Calculated properties

1. BN (F-43m), interstitial H, charge -1, atom: B with 1 H at 1.18 Å and 4 N at 1.57 to 1.98 Å, 1.2 Å from the defect: r²SCAN Bader charge of B (ground state) 2.10 e, change in the Bader charge of B (from the perfect crystal) -0.09 e
2. Ga1 N1, B(Ga)-F(i) associate, charge -1, atom: B with 1 F at 1.37 Å and 3 N at 1.63 Å, part of the defect: r²SCAN Bader charge of B (ground state) 2.26 e
3. (0001) face of beta-Si3N4 bearing 6.0 NH2 and 6.0 NH species per square nanometre, B atom (in BCl2; bonded to 2 Cl, and to N of the surface) of the adsorbed product of the step N-H* + BCl3 → N-BCl2* + HCl, 0.67 nm⁻² coverage: r²SCAN on r²SCAN+rVV10 geometries (remark: the product may have lower forms; less sure, as electrons probably drifted into a level that the hole pulls down) Bader charge of B (with the core hole, counting its charge) 0.97 e, adsorbate's gain of Bader electrons with the core hole (which overstates the charge transfer) 0.82
4. N1 Ta1 (P-6m2, hexagonal), interstitial B (B(i)) diffusion, at rest B takes a site of N and pushes that atom out, at the highest saddle for diffusion within the (001) plane, B next to 2 N: r²SCAN Bader charge of B 0.03 e, Bader volume of B 6.2 Å³
5. bare C54-TiSi2(001), B atom (bonded to 4 H and B, and to Ti of the surface) of intact adsorbed B2H6, coverage 0.64 per nm²: r²SCAN on r²SCAN+rVV10 geometries (remark: the thin slab distorts; the surface is metastable, as it has a lower form; at best metastable, as a reacted form is lower) Bader charge of B (ground state) 1.71 e, Bader charge of B (with the core hole, counting its charge) -0.39 e, adsorbate's gain of Bader electrons with the core hole (which overstates the charge transfer) 0.92
6. C1 Ta1 (Fm-3m, cubic), interstitial B (B(i)) diffusion, highest saddle point along the three-dimensional migration path, B with 2 C in its first coordination shell: r²SCAN Bader charge of B 1.03 e, Bader volume of B 4.0 Å³
7. Ti (P63/mmc, hexagonal), interstitial B (B(i)) diffusion, highest saddle point along the three-dimensional migration path, B with 6 Ti in its first coordination shell: r²SCAN Bader charge of B -2.00 e, Bader volume of B 15.8 Å³
8. pristine RuAl (110) facet, B atom (bonded to 4 H and B) of intact adsorbed B2H6, 1.00 nm⁻² coverage: r²SCAN on r²SCAN+rVV10 geometries (remark: at best metastable, as a reacted form is lower; a charge-transfer final state, so the main line may lie higher) Bader charge of B (with the core hole, counting its charge) -0.23 e, adsorbate's gain of Bader electrons with the core hole (which overstates the charge transfer) 0.81
9. 4H-SiC (P63mc, hexagonal), B(C)-F(C) associate, 4H polytype, charge +2, on the C site with 4 Si at 1.89 Å and the C site with 4 Si at 1.88 to 1.90 Å, atom: B with 4 Si at 1.84 to 1.97 Å, part of the defect: r²SCAN Bader charge of B (ground state) -2.57 e
10. hydroxylated monoclinic HfO2(-111), with 2.3 terminal OH and 2.3 bridging OH per nm², B atom (in B2H6; bonded to 4 H) of reacted B2H6 (rearranged), coverage 0.76 per nm²: r²SCAN on r²SCAN+rVV10 geometries (remark: other products may be lower) Bader charge of B (ground state) 1.77 e, Bader charge of B (with the core hole, counting its charge) 0.03 e, adsorbate's gain of Bader electrons with the core hole (which overstates the charge transfer) 0.20
11. excess B atom in non-crystalline Ta2N, starting positions at the largest voids, after relaxation, mean over sites: r²SCAN (remark: a learned potential made the glass) Bader charge of B (at rest) -0.84 e, Bader volume of B (at rest) 11.3 Å³, magnetic moment of B (at rest) 0.0 μB, distance from B to its nearest atom (at rest) 2.02 Å
12. Al1 Ni1 (Pm-3m, cubic), B at a vacancy trap on the Ni sublattice, B coordination: 8 Al + 6 Ni: r²SCAN Bader charge of B -1.96 e, Bader volume of B 16.4 Å³
13. Al (Fm-3m, cubic), interstitial B (B(i)) diffusion, highest saddle point along the three-dimensional migration path, B with 6 Al in its first coordination shell: r²SCAN Bader charge of B -3.12 e, Bader volume of B 20.5 Å³
14. alpha-quartz SiO2 (P3221, trigonal), B(Si)-S(O) associate, charge -1, atom: B with 3 O at 1.44 Å and 1 S at 2.02 Å, part of the defect: r²SCAN Bader charge of B (ground state) 2.30 e
15. Co (P63/mmc), B trapped at a vacancy, ferromagnetic, B next to 12 Co: RPBE Bader charge of B -0.44 e, Bader volume of B 10.1 Å³, magnetic moment of B 0.12 μB, change in total magnetic moment from the perfect crystal -2.4 μB